Simulation summary

the V8Cr (1 0 0) surface (#139) (17.7 Å thick film) was studied in HSE03 (remark: doubtful: it includes the strain energy of another functional's geometry), where its surface energy equals 2.49 J/m². Within PET-OMat-S (machine-learned potential), the (010) surface of Sc6SbSe5 (C2/m) (5.8 Å film) is found to have a surface energy of 0.81 J/m². Within HSE, the BaAu2GaSi (1 0 0) surface (#129) (4.5 Å thick film) (remark: doubtful: it includes the strain energy of another functional's geometry) is found to have a surface energy of 0.62 J/m². Within r²SCAN+D3(BJ), the Pd4Cu5 (1 0 0) surface (#139) (8.0 Å thick film) is found to have a surface energy of 2.29 J/m². The (010) surface of HfZrW2C4 (C2/m) (6.3 Å film) was studied in PET-MAD-S 1.6 (machine-learned potential), where its surface energy equals 2.97 J/m². Within SevenNet-0 (machine-learned potential), the MgLaPd2Al (1 0 0) surface (#129) (6.4 Å thick film) is found to have a surface energy of 0.84 J/m². the ZrPdAg (11-20) surface (#194) (9.4 Å thick film) was studied in HSE03 (remark: doubtful: it includes the strain energy of another functional's geometry), where its surface energy equals 1.42 J/m². Within PET-OMat-S (machine-learned potential), the HfPtGe (10-10) surface (#189) (11.6 Å thick film) is found to have a surface energy of 1.85 J/m². Within r²SCAN+SOC, the Ta5Mo (1 1 0) surface (#123) (9.2 Å thick film) (remark: doubtful: it includes the strain energy of another functional's geometry) is found to have a surface energy of 2.64 J/m². Within r²SCAN, the VNiGe (0 0 1) surface (#62) (3.5 Å thick film) is found to have a surface energy of 1.90 J/m². Within SCAN, the antimony thiophosphate (1 1 0) surface (#20) (10.9 Å thick film) (remark: doubtful: it includes the strain energy of another functional's geometry) is found to have a surface energy of -0.12 J/m². Within WC, the (100) surface of paramontroseite VO2 (Pnma) (18.5 Å film) (remark: doubtful: it includes the strain energy of another functional's geometry) is found to have a surface energy of 0.57 J/m². the RhAsS (0 0 1) surface (#198) (8.6 Å thick film) was studied in r²SCAN, where its surface energy equals 1.22 J/m². Within PET-OMat-S (machine-learned potential), the (110) surface of HfMnIr2 (Fm-3m) (8.9 Å film) is found to have a surface energy of 1.80 J/m². the Zr2Sb (1 0 0) surface (#139) (6.1 Å thick film) was studied in HSE (remark: doubtful: it includes the strain energy of another functional's geometry), where its surface energy equals 1.65 J/m². The (100) surface of CdHgS2 (P-4m2) (18.6 Å film) was studied in r²SCAN+rVV10+SOC (remark: doubtful: it includes the strain energy of another functional's geometry), where its surface energy equals 0.47 J/m².